{"compound": "Ga1 Li1 S2", "space_group": "P3m1, #156", "method": "r²SCAN", "formation enthalpy [eV atom⁻¹]": -1.0}
{"compound": "Y7Ir6", "space_group": "P4/mmm", "method": "r²SCAN", "formation enthalpy [eV atom⁻¹]": -0.8}
{"compound": "K3NbTeS3", "space_group": "Pnma", "method": "r2SCAN+rVV10", "formation enthalpy [eV atom⁻¹]": -1.3}
{"compound": "Al1 O3 Y1", "space_group": "P6_3cm, #185", "method": "r²SCAN", "formation enthalpy [eV atom⁻¹]": -3.5, "experimental value": "Al1 O3 Y1 (perovskite, Pnma): formation enthalpy -3.7589 eV/atom (298 K)"}
{"compound": "Ca2 Cl1 F2 K1 N2 Sr2", "space_group": "R3m, #160", "method": "r²SCAN", "formation enthalpy [eV atom⁻¹]": -2.1}
{"compound": "Ac1 B6", "space_group": "Cmmm, #65", "method": "r²SCAN", "formation enthalpy [eV atom⁻¹]": 0.2}
{"compound": "In1 Ni1 O3", "space_group": "R3, #146", "method": "r²SCAN", "formation enthalpy [eV atom⁻¹]": -1.4}
{"compound": "Al2 Be2 In3 N9 Si2", "space_group": "Pna2_1, #33", "method": "HSEsol", "formation enthalpy [eV atom⁻¹]": -1.0}
{"compound": "Mo1 O6 Zn3", "space_group": "P-42_1m, #113", "method": "r2SCAN+rVV10", "formation enthalpy [eV atom⁻¹]": -1.8}
{"compound": "B1 Fe1", "space_group": "Cmcm, #63", "method": "r²SCAN", "formation enthalpy [eV atom⁻¹]": -0.3, "experimental value": "B1 Fe1 (orthorhombic, Pnma): formation enthalpy -71.1 kJ/mol (298.15 K)"}
{"compound": "NbNi6Si", "space_group": "Pm-3m", "method": "GGA-PBEsol", "formation enthalpy [eV atom⁻¹]": -0.4}
{"compound": "Li2 Mo3 Te4", "space_group": "P-1, #2", "method": "r2SCAN+rVV10", "formation enthalpy [eV atom⁻¹]": -0.6}